Calculated properties

| Compound | Space group | Theory | Result |
|---|---|---|---|
| ErNiBC | P4/nmm, #129 | r²SCAN | energy of formation -0.65 eV/atom |
| Cs₆Pb₂O₅ | C2/m, #12 | r2SCAN+rVV10 | volume 28.8 Å³/atom |